Computed values

When ZnCuRhBa (R3m) is calculated with r²SCAN, the principal EFG component V_zz at the Ba site is -15.0 ×10²¹ V/m², the asymmetry parameter η of the Ba EFG tensor is 0.00, the absolute value of eQV_zz/h at the barium nucleus is 85.5 MHz, the highest Ba NQR frequency is 42.8 MHz, the principal EFG component V_zz at the Rh site is 7.57 ×10²¹ V/m² and the asymmetry parameter η of the Rh EFG tensor is 0.00.

When KErIn2Br6 (R3) is calculated with r2SCAN+rVV10, the splitting of the top two valence bands is 0.22 eV.

When PbLiFrO₃ (P2₁/m) is calculated with r²SCAN, the principal EFG component V_zz at the Pb site is 30.0 ×10²¹ V/m² and the asymmetry parameter η of the Pb EFG tensor is 0.96.

When Sr2Au4Zn3Ga (P-4m2) is calculated with r²SCAN, the maximum ρλ over the transport axes is 31.8 ×10⁻¹⁶ Ω m².